Simulation summary

[transition-state theory on optB88-vdW//r²SCAN+rVV10] OH-terminated amorphous SiO2 (4.1 OH nm⁻²), (2,4-dimethylpentadienyl)(ethylcyclopentadienyl)ruthenium adsorbed on a full inhibitor layer of bis(dimethylamino)dimethylsilane (bound by SiMe2(NMe2)2 + H* → SiC4H12N* + C2H7N; 2.1 per nm²), less one molecule per cell,, cell footprint 1.45 nm² (remark: not checked against measurements; one patch of a glass that a learned potential made; the reference layer relaxed to a lower form; the slab has a lower form; with estimated vibrations): Arrhenius activation energy of molecular desorption (250 °C) = 1.08 eV, log10 of the rate constant of molecular desorption in s⁻¹ (150 °C) = 6.0, log10 of the rate constant of molecular desorption in s⁻¹ (250 °C) = 8.5, log10 of the rate constant of molecular desorption in s⁻¹ (350 °C) = 10.2